Calculated properties

| Compound | Symmetry | System | Theory | Result |
|---|---|---|---|---|
| MgSiO₃(112̄0) surface | R3c | 9.8 Å slab | PBE | nearest-neighbor distance averaged over all atoms 1.745 Å; geometric slab thickness excluding atomic radii 9.275 Å; shortest interatomic contact 1.607 Å |
| MoTiSi₄(110) surface | F222 | 6.0 Å slab | LDA | nearest-neighbor distance averaged over all atoms 2.429 Å; geometric slab thickness excluding atomic radii 5.439 Å; shortest interatomic contact 2.355 Å |
| PtCuAl4 | P4/mmm | (101) surface, 10.1 Å film | PBEsol | nearest-neighbor distance averaged over all atoms 2.471 Å; geometric slab thickness excluding atomic radii 7.894 Å; shortest interatomic contact 2.442 Å |
| ordered Zr₀.₅Ti₀.₅O₂(100) surface | I4̄m2 | 5.9 Å slab | PBE | nearest-neighbor distance averaged over all atoms 1.908 Å; geometric slab thickness excluding atomic radii 4.875 Å; shortest interatomic contact 1.757 Å |
| ordered W₀.₅Mo₀.₅(100) surface | Cmmm | 7.9 Å slab | PBE | nearest-neighbor distance averaged over all atoms 2.666 Å; geometric slab thickness excluding atomic radii 6.070 Å; shortest interatomic contact 2.636 Å |
| Sn₂Cr(0001) surface | P6₄22 | 12.4 Å slab | PBEsol | nearest-neighbor distance averaged over all atoms 2.828 Å; geometric slab thickness excluding atomic radii 10.25 Å; shortest interatomic contact 2.743 Å |
| NiCoRu₂(110) surface | Pmmm | 8.4 Å slab | PBEsol | nearest-neighbor distance averaged over all atoms 2.481 Å; geometric slab thickness excluding atomic radii 6.267 Å; shortest interatomic contact 2.451 Å |
| wurtzite BP | P63mc | (10-10) surface, 5.5 Å film | PBE | nearest-neighbor distance averaged over all atoms 1.885 Å; geometric slab thickness excluding atomic radii 3.772 Å; shortest interatomic contact 1.844 Å |
| SnTiS₄(110) surface | Imma | 10.2 Å slab | PBE | nearest-neighbor distance averaged over all atoms 2.396 Å; geometric slab thickness excluding atomic radii 8.449 Å; shortest interatomic contact 2.293 Å |
| Sn₂GeS₅Se | - | freestanding sheet | PBE | nearest-neighbor distance averaged over all atoms 2.500 Å; z_max − z_min of the atomic positions 3.052 Å; unit cell dimension a 6.324 Å; b lattice parameter 10.92 Å; mean Sn–neighbor distance (6 nearest neighbors) 2.614 Å; mean Ge–neighbor distance (6 nearest neighbors) 2.480 Å |
| hexagonal FeGe(101̄0) surface | - | 11.3 Å slab | PBEsol | nearest-neighbor distance averaged over all atoms 2.409 Å; geometric slab thickness excluding atomic radii 9.686 Å; shortest interatomic contact 2.391 Å |
| ZrHfCN(112̄0) surface | P3m1 | 9.6 Å slab | PBEsol | nearest-neighbor distance averaged over all atoms 2.181 Å; geometric slab thickness excluding atomic radii 7.957 Å; shortest interatomic contact 2.077 Å |
| Cd₂Pb₃SeTe₄(112̄0) surface | R3̄m | 8.8 Å slab | PBEsol | nearest-neighbor distance averaged over all atoms 2.851 Å; geometric slab thickness excluding atomic radii 7.487 Å; shortest interatomic contact 2.790 Å |
| L10 NiFe | P4/mmm | (110) surface, 7.1 Å film | PBE | nearest-neighbor distance averaged over all atoms 2.477 Å; geometric slab thickness excluding atomic radii 5.320 Å; shortest interatomic contact 2.469 Å |
| FeKCl₃(001) surface | Pnma | 7.1 Å slab | PBEsol | nearest-neighbor distance averaged over all atoms 2.514 Å; geometric slab thickness excluding atomic radii 5.712 Å; shortest interatomic contact 2.319 Å |
| CdCl₂ | R3̄m | freestanding sheet, 2L | r2SCAN+D3(BJ) | nearest-neighbor distance averaged over all atoms 2.643 Å; z_max − z_min of the atomic positions 8.780 Å; average interlayer spacing 5.882 Å |